unsupported 6-cation-layer Hf$_{0.5}$Zr$_{0.5}$O$_2$ (110) slab cleaved from the tetragonal P42/nmc phase, hkl for a 3.6 × 3.6 × 5.2 Å cell, Hf/Zr planes alternating, 2 × (O → 2 F) per face per 26 Å² by r2SCAN+rVV10 (remark: not checked against measurements) => energy of the crystal that it was cut from relative to the bulk monoclinic (P21/c) phase 94.9 meV per cation
(111) slab in vacuum with 2 cation layers cut from bulk rhombohedral HfO$_2$ (space group R3), indexed to lattice parameters 5.1, 5.1 and 5.1 Å, clean slab, sides designated by its bulk-truncated polarization by one-shot HSE06 on r2SCAN+rVV10 orbitals and geometries (remark: not checked against measurements) => energy of the crystal that it was cut from relative to the bulk monoclinic (P21/c) phase 211.0 meV per cation
freestanding (010)-oriented ZrO$_2$ thin film 6 cation layers thick, cut from the ferroelectric orthorhombic Pca2_1 phase, polar axis: c, surface substitution: one O by 2 F, substitutions per face: 2, cell area: 27 Å² by PBEsol on r2SCAN+rVV10 geometries (remark: not checked against measurements) => energy of the crystal that it was cut from relative to the bulk monoclinic (P21/c) phase 52.3 meV per cation